First-principles data

ScAu in Pm-3m, (110) surface, 4.7 Å film by HSEsol -> work function 3.87 eV